GdPt8 [I4/mmm] by PBE => density 19.07 g/cm³, energy above competing phases 82 meV/atom, cohesive energy 5.71 eV/atom, states at Fermi level 1.16 per eV per atom
Rb4Ti3F13 [I-4] by r²SCAN+U (remark: the magnetic order is undecided) => net moment 0.15 μB/atom